Formula; Case; Functional; Transition-state Al–Cl bond length for the bond being broken [Å]; Magnitude of the imaginary frequency at the transition state in the rigid-slab approximation [cm⁻¹]; Transition-state net Bader charge of the adsorbate [e]; Zero-point vibrational energy correction to the forward reaction barrier [eV]
*AlClF → *AlF + *Cl on the Al/Ru-terminated RuAl(110) facet; -; rev-vdW-DF2; 2.61; 70; 0.33; -0.01
Al(CH₃)₂Cl(ads) → Al(CH₃)₂(ads) + Cl(ads) on Al₃Ti(110) (Al termination, Al precoverage 17.1 nm⁻²); simulation cell of 1.4 nm² in the surface plane; rev-vdW-DF2; 4.66; 33; -0.54; -0.02
the reaction AlCl3* → AlCl2* + Cl* on Al/Rh-terminated RhAl(110) precovered with 3.0 CH2CHCH2 per nm²; 1.01 nm² cell; rev-vdW-DF2; 2.85; 31; -0.27; -0.02